Computed values

3C-SiC (space group F-43m, #216), S incorporated on the C sublattice, +2 charge state, 1 × 10²⁰ defects per cm³, excluding phonon scattering by free carriers by r²SCAN + T-matrix and Boltzmann transport (remark: this method missed its lab check on dopants that give free carriers; the defect's scattering is probably a little low; may not be converged in the phonon mesh) => lattice thermal conductivity at 300 K (with only the defect's force-constant change) 372 W/(m K)